Calculated properties

gas-phase reaction Ru(EtCp)(dmpd) + Si(NH2)4 → Ru(dmpd)(NH2) + Si(NH2)3(cyclo[C(CH2CH3)CHCHCHCH]), second reactant: a molecular model of an amino group; surface modeled: silicon nitride; dmpd: 2,4-dimethylpentadienyl by transition-state theory with Eckart tunneling on ωB97M-V//ωB97X-D3(BJ) (remark: not checked against measurements; another of the model's groups binds in the highest saddle, which may lie too low; a lower saddle may exist) → log10 P_rxn (per collision, T = 100 °C, high-pressure limit) -41.0, log10 P_rxn (per collision, T = 200 °C, high-pressure limit) -32.4, log10 P_rxn (per collision, T = 300 °C, high-pressure limit) -28.0, log10 P_rxn (per collision, T = 400 °C, high-pressure limit) -24.9
sapphire (Al2O3), pair made of Zn incorporated on the Al sublattice and Ge incorporated on the Al sublattice, charge +1, spin 1/2, about C1 symmetry, nucleus: Zn with 6 O at 1.92 to 2.18 Å, part of the defect, 2.08 Å from the atom with the most spin by DD-PBE0 on HSE06 geometries (remark: the isotropic part lacks core polarization) → isotropic part of the zinc-67 hyperfine coupling -82.4 MHz, ⁶⁷Zn anisotropic hyperfine constant b (A∥ = a + 2b) -19.2 MHz
gas-phase reaction InMe2(GeH3) → InMe2 + GeH3 by a collision-limit estimate on ωB97M(2)//PBE0-D3(BJ) (remark: not checked against measurements) → log₁₀ of the upper-bound high-pressure-limit rate coefficient in s⁻¹ at 200 °C -10.9, log₁₀ of the upper-bound high-pressure-limit rate coefficient in s⁻¹ at 300 °C -5.9, log₁₀ of the upper-bound high-pressure-limit rate coefficient in s⁻¹ at 400 °C -2.4
single Mo adatom on Ta(110) with Bi in a quarter of its top layer by PBEsol (remark: not checked against measurements; the adatom is metastable, as it's lower once it enters or rearranges the surface; it may sink or react before it hops; the adatom is partly embedded, or the surface buckles under it; the added element's arrangement is assumed) → Ea for exchange with a surface atom 0.381 eV
Si(100)-2×1 fully covered by F-Si-Si-F dimers, one impact of a neutral 15 eV Ar atom, incident along the normal, aimed at a point 0.1 Å from the middle of the widest gap between the top atoms, on a line that passes 1.89 Å from Si 1.2 Å below the top and 0.15 Å from Si 2.5 Å below the top, slab at 0 K, depth below the host's uppermost atom (above it counts as negative) by r²SCAN molecular dynamics (remark: one trajectory, not a mean) → projectile kinetic energy at 1.3 fs 15.03 eV, projectile kinetic energy at 8.9 fs 15.02 eV, projectile kinetic energy at 16.6 fs 14.95 eV, projectile kinetic energy at 24.2 fs 14.86 eV, projectile kinetic energy at 31.9 fs 14.37 eV, projectile kinetic energy at 39.9 fs 12.26 eV
Ir (space group Fm-3m, No. 225), (3 3 -1) free surface, unreconstructed (110) vicinal by RPBE on rescaled PBEsol geometries (remark: not checked against measurements) → surface energy 2.4 J/m²
SrTiO3 with an amorphous structure, reaction Sr-O + H2 → Sr-H + H-O of one molecule with one Sr-O bond, a single representative Sr–O bond, 2.59 Å, whose attacked Sr has 7 O nearest neighbours and whose leaving O has 1 Ti and 3 Sr at angles of 89°, 97° and 110° to it, with the molecule next to the bond prior to reaction by r²SCAN+rVV10 (remark: a learned potential made the glass; other bonds change too) → Bader atomic charge Q of the attacked strontium centre 1.62 e, AIM charge on the departing oxygen atom -1.29 e, QTAIM charge of the molecule's attacking H atom -0.03 e, Bader charge on the transferred H atom 0.00 e
cubic La2O3 (space group Ia-3, No. 206), Pt in an interstitial position by G0W0 from r²SCAN + r²SCAN relaxation energies (remark: a lower state may be missing; spin-orbit coupling matters here, and is left out; less sure for a partly filled d or f shell; r2SCAN misplaces the host's 4f levels; the host's gap may be too narrow; the guest may have taken a host atom's site; not converged with the cell's size; not checked against measurements) → (0/2−) thermodynamic transition level above the valence band edge 3.98 eV
Ga-Zn-O in the amorphous phase (Ga:Zn at. ratio 1:2), O atom (bonded to 3 Ga; 3.80 Å from the defect) at an O vacancy holding one H (charge +1; as H on metal; the missing O was bonded to 2 Ga and 1 Zn; nearest metals Ga at 2.1 Å, Zn at 2.3 Å, Ga at 2.4 Å, Ga at 3.0 Å and Zn at 3.2 Å) by r2SCAN (remark: such values missed their lab check; a learned potential made the glass; includes a lasting rearrangement of the glass) → electric quadrupole coupling constant C_Q of the O-17 nucleus 4.48 MHz, ηQ 0.33
reaction MoH2Cp2* → MoH2(Cp)* + (Cp)* on Mo(110) precovered with 1.7 (Cp) per nm², 1.75 nm² of surface per periodic cell by harmonic transition-state theory on rev-vdW-DF2 (remark: this method missed its lab check on clean surfaces' barriers; an adsorbate's ring lies on the surface, and has nearly left its metal; may be too fast, as any rise to the separated fragments isn't counted) → log₁₀ of the forward rate constant kf (s⁻¹) at 200 °C 9.7, log₁₀ of the forward rate constant kf (s⁻¹) at 300 °C 10.3, log₁₀ of the forward rate constant kf (s⁻¹) at 400 °C 10.7
low-density amorphous InGaZnO4 (4.75 g/cm³), O atom (bonded to 3 In and 1 Ga; to 3 In without the defect; 3.36 Å from the defect) at interstitial H (charge -1; as a hydroxyl; nearest metals Zn at 2.6 Å, Zn at 2.7 Å, In at 3.0 Å, Ga at 3.5 Å and In at 3.8 Å) by LAK on r²SCAN geometries (remark: such values missed their lab check; a learned potential made the glass; the structure isn't a minimum in HSE06; metals trap two of the electrons, and in HSE06 such forms are almost never as stable as charge +1; includes a lasting rearrangement of the glass) → electric quadrupole coupling constant C_Q of the O-17 nucleus 4.34 MHz
In-Zn-O in the amorphous phase (In:Zn at. ratio 1:1), In atom (bonded to 6 O; 2.92 Å from the defect) at interstitial H (charge -1; as H on metal; nearest metals Zn at 1.6 Å, Zn at 1.6 Å, In at 2.9 Å, In at 2.9 Å and In at 3.2 Å) by r2SCAN (remark: such values missed their lab check, which had only other elements; a learned potential made the glass; usually not the lowest form at this charge; includes a lasting rearrangement of the glass) → ¹¹⁵In quadrupole coupling C_Q (eQV_zz/h) 143 MHz, ηQ 0.64
Ag diffusion along the Σ3 (112)[1-10] symmetric tilt grain boundary in fcc Rh by RPBE (remark: the same calculation in r2SCAN missed its lab check) → ΔE_seg (reference: most stable solute site in bulk Rh, negative = segregation favored) -0.35 eV
Ta72C18N10 as a non-crystalline solid, amorphized by a melt-quench cycle by r²SCAN on PBEsol geometries (remark: a learned potential made the glass) → rough Ta-derived fraction of the atom-projected DOS at the Fermi level 96 %, rough C-derived fraction of the atom-projected DOS at the Fermi level 3 %, rough N-derived fraction of the atom-projected DOS at the Fermi level 2 %
clean Ru(0001) surface, band of the Ru-C stretch of CH bonded to two C and Ru (mixed with the skeletal bend at CH bonded to two C and Ru; the higher in wavenumber of 2 such; one mode per cell) at the reacting site after the step RuCp2 → Ru(C5H5)* + C5H5*, cell covering 1.0 square nanometres by PBEsol (remark: such values missed their lab check in r2SCAN+rVV10; the product may have lower forms) → harm. freq. 412 cm⁻¹
Cd on B's site beside a vacancy of N in free-standing monolayer h-BN by HSE06 (remark: the electrons may not be bound; such values missed their lab check) → (−/2−) thermodynamic transition level above the valence band edge 6.58 eV, position of the -1/-2 defect transition level relative to E_vac 0.01 eV